First-principles data

formula, case, theory, remark, result
the aqueous oxidation of the Ge-Ge bond of Ge(GeH3)2F-GeH3 (a cluster model of germanium) by peracetic acid, "3 further explicit waters, etchant at 1 mol/L, one-step oxidation", ωB97M-V/SMD//B3LYP-D4, "this method missed its lab check; probably too high, as this functional overestimates saddles with a long O-O bond; ωB97M-V's barriers for Ge and SiGe are far above those from measured etch rates", "activation free energy at 25 °C (largest rise from the reactants or any earlier minimum) 128.0 kJ/mol; log10 of the Eyring rate constant per bond (s⁻¹) at 25 °C and 1 M etchant -9.6; log10 of the bimolecular Eyring rate constant per bond (L mol⁻¹ s⁻¹, 25 °C, dilute limit) -9.6"
neutral He atom interacting with a neutral Hf atom in vacuum, lowest-lying electronic state obtained, scalar-relativistic r²SCAN, -, excitation energy from the lowest to the next electron configuration found at 0.4 Å 0.35 eV; excitation energy from the lowest to the next electron configuration found at 0.45 Å 0.09 eV; excitation energy from the lowest to the next electron configuration found at 0.5 Å 0.49 eV; excitation energy from the lowest to the next electron configuration found at 1 Å 0.93 eV; excitation energy from the lowest to the next electron configuration found at 1.1 Å 0.82 eV; excitation energy from the lowest to the next electron configuration found at 1.2 Å 0.72 eV
aqueous Si-N scission with H₃PO₄ as the etching species (Si(NH₂)₃-NHSi(CH₃)₃ cluster for SiCN), "3 extra explicit H2O, [etchant] = 1 M, associative pathway", LC-ωPBE-D3(BJ)/SMD//B3LYP-D4, "this method missed its lab check; probably overstates the barrier, as another protonated group would leave first; ωB97M-V's Si-N barriers are far below those from measured etch rates", activation free energy at 25 °C (largest rise from the reactants or any earlier minimum) 55.8 kJ/mol; log10 of the Eyring rate constant per bond (s⁻¹) at 25 °C and 1 M etchant 3.0
gas-phase dissociative electron attachment e⁻ + GaCpMe → GaCp + CH3⁻, -, r²SCAN-D4//ωB97X-D3(BJ), not checked against measurements, thermochemical reaction threshold ΔE(0 K) 0.40 eV